DFT results

Q: What does rev-vdW-DF2 give for H* on Rh(111) with 6.0 pre-adsorbed I* per nm² (slab area 1.01 × 10⁻¹⁴ cm² per cell)?
A: The d_min(H–Rh), adsorbate H to surface Rh is 1.81 angstrom.

Task: estimate the ωB97M-V/SMD//B3LYP-D4 with no outer waters result for the monoanion [NiF3(H2O)3]⁻ in water solution (triplet state, octahedral geometry).
Answer: lowest Wiberg index of any nickel–fluorine bond 0.19, largest Wiberg index of any bond between nickel and fluorine 0.20, WBI_min(Ni–OH2) 0.12 and maximum nickel–water bond order (Wiberg) 0.13

Q: What does LAK on r²SCAN geometries give for an O atom (bonded to 2 In and 1 Zn; 3.95 Å from the defect) at interstitial H (charge +1; as a hydroxyl; nearest metals Zn at 2.4 Å, Zn at 2.5 Å, In at 2.7 Å, Ga at 3.5 Å and In at 3.6 Å) in amorphous InGaZnO4 of low density (5.24 g/cm³) (remark: such values missed their lab check; a learned potential made the glass)?
A: The ¹⁷O quadrupole coupling constant (C_Q) is 3.35 MHz.

Task: estimate the transition-state theory on r²SCAN-D4//PBE0-D3(BJ) result for the gas-phase reaction AlMe2(OiPr) + H2O → AlMe2(OH) + iPrOH (remark: not checked against measurements; the saddle lies below the separated products; the reactants first form a complex; the barrier from the reactants' complex may be much higher; at the collision or kT/h limit).
Answer: log10 of the pseudo-first-order rate constant in s⁻¹ at 100 Pa of co-reactant and 300 °C 6.9 and log10 of the pseudo-first-order rate constant in s⁻¹ at 100 Pa of co-reactant and 400 °C 6.9

Task: estimate the r²SCAN+rVV10 with PBEsol's Born charges and ε∞ result for Pb-doped Sr3Ti2O7 (Ruddlesden-Popper phase, 1 Sr replaced per 2 formula units) (stress-free, space group P1, the ideal Ruddlesden-Popper cell's axes a ≤ b, single domain at 0 K and fixed strain) (remark: this method missed its lab check; the cell is polar, so this may be a frozen ferroelectric's response).
Answer: mean zero-frequency dielectric permittivity ε(0) 118, static k-value in the a direction 187, static permittivity εb 123 and εc(0) 43.7

Q: What does ωB97M-V//ωB97X-D3(BJ) give for the gas-phase dissociation Ca(allyl)⁻ → Ca + allyl⁻ (remark: not checked against measurements)?
A: The E_diss at 0 K is 1.77 eV.

Task: estimate the r2SCAN result for W at the (10-12)[1-210] symmetric tilt grain boundary of hcp Ru (substitutional at a Ru site 2.9 Å from the GB plane, one solute per 0.69 nm²) (remark: this method missed its lab check).
Answer: segregation energy ΔE_seg from a bulk Ru substitutional site (negative if bound) -0.10 eV

Q: What does r²SCAN+rVV10 give for a Cl atom (bonded to Ta of the surface) of reacted SiHCl3 (split into Cl2HSi (on Ta) and Cl (on Ta)) on structurally distorted (100)-oriented cubic TaN with a bare surface (adsorbed at a surface density of 0.65 × 10¹⁴ per cm²) (remark: the thin slab distorts; the surface is metastable, as it has a lower form; other products may be lower)?
A: The bond length between adsorbate Cl and surface Ta is 2.41 angstrom and the height relative to the topmost heavy atom of the surface before adsorption is 1.9 angstrom.

Task: estimate the HSE06 result for interstitial C in alpha-Al2O3 in R-3c (with the pure elements as reservoirs) (remark: a lower state may be missing; not checked against measurements).
Answer: charge-state -2 formation energy (EF at the VB maximum) 19.49 eV

Task: estimate the HSE06-D3(BJ)//r²SCAN+rVV10 result for bis(ethylcyclopentadienyl)ruthenium adsorbed on a full inhibitor layer of acetylacetone (enol) (bound by Hacac + NH2* → C5H7O2* + NH3; 3.4 per nm²), less one molecule per cell, on a-Si3N4 with 4.3 NH2/nm² and 4.3 NH/nm² (1.16 nm² of surface per supercell) (remark: not checked against measurements; one patch of a glass that a learned potential made; the slab has a lower form).
Answer: adsorption energy for molecular (undissociated) adsorption, negative if favorable -0.85 eV

Task: estimate the RPBE on r²SCAN+rVV10 geometries result for one Cu atom on suspended single-layer h-BN with a 21.8° tilt GB made of 5-7 rings, N-N bonded (remark: not checked against measurements).
Answer: penetration barrier from above, relative to the landing site 1.66 eV and ΔE‡ for upward passage through the sheet, relative to the landing site on the lower face 2.06 eV

Q: What does rev-vdW-DF2 give for an adsorbed Co monomer on ML 1T-HfS2 (remark: the same calculation in r2SCAN+rVV10 missed its lab check on metal adatoms)?
A: The adsorption energy relative to the free atom (negative = bound) is -3.987 eV.

Task: estimate the harmonic transition-state theory on optB88-vdW//rev-vdW-DF2 result for the reaction Ir(CH2CHCH2)* + O* → Ir(CH2CHCH)* + OH* on Ir(111) (remark: the same calculation in rev-vdW-DF2 missed its lab check on barriers).
Answer: log10 of the forward rate constant in s⁻¹ at 200 °C, per site at unit coverages -1.7, log10 of the forward rate constant in s⁻¹ at 300 °C, per site at unit coverages 0.7, log10 of the forward rate constant in s⁻¹ at 400 °C, per site at unit coverages 2.4 and log10(k_rev/s⁻¹) at 300 °C, per site at unit coverages 6.3

Task: estimate the PBEsol ΔSCF on r²SCAN+rVV10 geometries result for a C atom (in C5HF6O2; bonded to H and 2 C) of reacted hexafluoroacetylacetone (enol) (split into C5HF6O2 (on Zr) and H (on O)) on hydroxylated monoclinic ZrO2(-111), with 4.5 bridging OH per nm² (coverage 0.75 per nm²) (remark: its lab check passed, but had no case like this; other products may be lower).
Answer: C 1s core ionization energy (relative to the vacuum level of the surface with no adsorbate, calibrated using one experimental peak) 290.10 eV

Q: What does r²SCAN with a full core hole give for an O atom (neighbours Ga at 1.84 Å (which has 4 O), Ga at 1.84 Å (4 O), Ga at 2.00 Å (5 O)) in a-Ga2O3 (quenched structure 4, no defects, broadening of 1 eV, energy axis shifted so the ZnO peak matches experiment) (remark: such values missed their lab check; a learned potential made the glass)?
A: The O K-edge absorption onset at a cross section of 0.25 Mb is 532.81 eV, the O K-edge XAS centroid (528–548 eV) is 538.91 eV, the O K-edge NEXAFS peak position (1st of 2) is 534.4 eV and the O K-edge absorption peak energy (2nd of 2 peaks) is 539.4 eV.

Task: estimate the LAK on r²SCAN geometries result for a hydroxyl's O at interstitial H (charge -1; with two electrons trapped on metals) in a-InGaZnO (In:Ga:Zn = 1:3:2) (remark: such values missed their lab check; a learned potential made the glass; some sites may ionize in a larger cell; some sites include a lasting rearrangement of the glass; most sites are probably less stable than at charge +1).
Answer: average absolute ¹⁷O quadrupole coupling constant C_Q for 21 sites 5.85 MHz, lowest absolute value of C_Q(¹⁷O) across 21 sites 2.46 MHz, maximum absolute nuclear quadrupole coupling constant C_Q of oxygen-17 among 21 sites 7.42 MHz, variability (1 SD) in the magnitude of the ¹⁷O QCC (C_Q) across 21 sites 1.18 MHz, mean magnitude of the ¹⁷O quadrupolar coupling constant C_Q over the 7 sites coordinated by 1 Ga and 1 Zn 6.48 MHz and size of the quadrupole coupling C_Q of ¹⁷O (mean over the 3 sites where it's bonded to 1 In, 1 Ga and 1 Zn) 4.61 MHz

Q: What does scalar-relativistic r²SCAN give for a single gas-phase pair of neutral Ru and Pb atoms (lowest electronic state identified)?
A: The highest occupied molecular orbital energy at a separation of 0.4 Å is -4.08 eV, the highest occupied molecular orbital energy at a separation of 0.45 Å is -4.07 eV, the highest occupied molecular orbital energy at a separation of 0.5 Å is -5.31 eV, the highest occupied molecular orbital energy at a separation of 0.6 Å is -4.57 eV, the highest occupied molecular orbital energy at a separation of 0.7 Å is -4.80 eV and the highest occupied molecular orbital energy at a separation of 0.8 Å is -4.91 eV.

Task: estimate the harmonic transition-state theory on optB88-vdW//rev-vdW-DF2 result for the reaction cyclo[CH2CH2CH2CH2CH]* → cyclo[CH2CH2CH2CHCH]* + H* on Si-terminated Mo3Si(110) (remark: the same calculation in rev-vdW-DF2 missed its lab check on barriers).
Answer: log10 kf(200 °C) in s⁻¹ 1.6, log10 kf(300 °C) in s⁻¹ 3.6, log10 kf(400 °C) in s⁻¹ 5.0 and log10(k_rev/s⁻¹) at 300 °C, per site at unit coverages 9.8

Task: estimate the r²SCAN+rVV10 result for the reaction C2F3O2* → CF3* + CO2 at a full inhibitor layer of CF3COOH (bound by CF3COOH → C2O2F3* + ½ H2; 6.1 per nm²) on bare copper(111) (1.48 nm² of surface per supercell) (remark: this method missed its lab check on layers' densities and losses; other bonds change too).
Answer: activation energy Ea 2.68 eV and reaction energy with products at infinite separation 1.24 eV

Q: What does B2GP-PLYP-D3(BJ)//ωB97X-D3(BJ) give for the gas-phase dissociative electron attachment e⁻ + Ta(NtBu)(OH) → Ta(NtBu) + OH⁻ (remark: not checked against measurements)?
A: The 0 K thermochemical threshold energy is 3.33 eV.

Task: estimate the r²SCAN-D4//PBE0-D3(BJ) result for the gas-phase reaction Zr(NMe2)4(SMe2) → Zr(NMe2)4 + Me2S (remark: not checked against measurements).
Answer: bond dissociation enthalpy (BDE) at 298 K 36.1 kJ mol⁻¹

Q: What does r²SCAN+rVV10 give for the band of the Si-O stretch of O bonded to Hf and Si (the lower in wavenumber of 2 such; one mode per cell) at the reacting site after the step O-H* + O-Hf(NEtMe)3* → (O)2Hf(NEtMe)2* + HNEtMe (earlier: Hf(NEtMe)4 binds at O-H and loses NEtMe as HNEtMe) on OH-terminated amorphous SiO2 (4.1 OH nm⁻²) (computational cell 1.5 nm² in area) (remark: not checked against measurements; one small patch, and a learned potential made the glass; the product may have lower forms)?
A: The out-of-plane IR intensity per cell is 0.6 km/mol.

Q: What does PBEsol give for vacancy-compensated Sr-doped Pca2₁ HfO2, Sr on 6.25% of cation sites and vacancies on 3.12% of O sites (biaxially strained (0%) (111) film, one Hf30Sr2O62 special quasi-random supercell, monodomain state, direction 1 the long axis and direction 3 the polar axis, with P measured from fluorite) (remark: not checked against measurements)?
A: The piezoelectric tensor element e33 is -1.29 C m⁻², the piezoelectric tensor element e31 is -1.29 C m⁻², the piezoelectric tensor element e32 is -1.56 C m⁻², the piezoelectric tensor element e15 is -0.27 C m⁻² and the piezoelectric tensor element e24 is 0.50 C m⁻².

Task: estimate the r²SCAN-D4/SMD//B3LYP-D4 result for the aqueous cleavage of the Sn-O bond of Sn(OH)3-OZn(OH)(H2O)2 (a cluster model of an oxide of In, Ga, Zn or Sn, such as IGZO or ITO) by water (3 further explicit waters, in pure water, hydrolysis) (remark: this method missed its lab check; the metal has fewer neighbors than in many solids, so may react far more easily than its film; the metal may hold too few waters; ωB97M-V's barriers on metals are below measured ones; forms with a further bridge, which can be much lower, were left out).
Answer: activation free energy at 25 °C (largest rise from the reactants or any earlier minimum) 53.6 kJ mol⁻¹ and log₁₀(k_TST/s⁻¹) per bond (pure H₂O, 25 °C) 3.4

Task: estimate the r2SCAN result for Ga replacing Si in ordered Ge0.25Si0.75 in P-4m2 (ordered alloy, Wyckoff 2g, site coordination 2 Si + 2 Ge, d_avg = 2.38 Å) (remark: may be far off, from a poor partition).
Answer: gallium Bader net charge at a total defect charge of -1 0.27 e

Task: estimate the HISS result for an interstitial N2 molecule in amorphous In-Ga-Zn oxide (In:Ga:Zn = 4:2:3) (site beside a cavity, molecular N2 when q = 0, metal-bonded through only one N, N–In bond length 2.48 Å, n-type limit with EF at the CBM, vs. N2 gas) (remark: a learned potential made the glass; not checked against measurements; without dispersion; one site in one model).
Answer: energy required to form the defect in charge state 0 1.18 eV

Task: estimate the r2SCAN result for rhodium aluminide (RhAl) in Pm-3m.
Answer: average Bader charge of Rh -2.08 e and average Bader charge of Al 2.08 e

Q: What does HSE06 give for F on O's site in amorphous In-Zn oxide (In:Zn = 5:1) (at an O site originally bonded to Zn at 1.86 Å, Zn at 1.98 Å, In at 2.04 Å, Fermi level at the conduction band minimum, against ½F2 and ½O2) (remark: a learned potential made the glass; not checked against measurements; one site in one model; the ion has left its site, so it's more like an interstitial near a neutral vacancy; includes a lasting rearrangement of the glass)?
A: The energy required to form the defect in charge state -1 is -0.27 eV.

Task: estimate the r²SCAN+rVV10 result for the band of the umbrella of CH3 bonded to N (3 modes per cell) at the reacting site after the step O-H* + Hf(NEtMe)4 → O-Hf(NEtMe)3* + HNEtMe on OH/H-terminated Si(100)-(2×1) (one of each per dimer, all OH on the same side of the dimer row) (computational cell 1.2 nm² in area) (remark: not checked against measurements; this method's intensities are noisy on Si and Ge, and weak ones by twofold or more; the product may have lower forms).
Answer: out-of-plane IR intensity per cell 0.9 km/mol

Q: What does B2GP-PLYP-D3(BJ)//ωB97X-D3(BJ) give for electron ionization of gaseous HfCl4(AsH3) with neutral loss of HfCl4 to leave AsH3⁺ and 2 free electrons (remark: not checked against measurements)?
A: The 0 K thermochemical threshold energy is 10.08 eV.

Q: What does LDA give for vacancy-compensated Sb-doped Pca2₁ HfO2, Sb on 18.8% of cation sites and vacancies on 4.69% of O sites (fully relaxed Hf26Sb6O61 supercell, one special quasi-random structure)?
A: The mean static dielectric constant at fixed strain is 24.1, the static dielectric constant along the long a axis at fixed strain is 21.9, the low-frequency dielectric constant along [010], clamped cell is 25.3 and the ε33^S (static, polar axis c) is 25.2.

Q: What does r2SCAN give for interstitial B at the Σ5 (310)[001] symmetric tilt grain boundary in θ-CuAl2 (1 solute atom per 0.91 nm²) (remark: not checked against measurements)?
A: The Rice-Wang change in work of separation per solute atom, solute left in its as-cleaved position (negative if embrittling) is -0.19 eV, the change in work of separation per unit area (solute left in its as-cleaved position) is -0.03 J/m² and the E_seg^FS of an interstitial solute from bulk CuAl2, solute kept at its as-cleaved position (negative = bound) is -0.51 eV.